First-principles data

With vdW-DF-cx, we obtain for the (110) surface of BeNi (space group Pm-3m) (5.5 Å film) a work function of 5.13 eV.
Calculations on a (11$\bar{2}$0)-oriented trigonal CuS$_2$Zn surface (space group P3m1, trigonal) (thickness t = 3.8 Å) with r²SCAN yield a work function of 5.94 eV.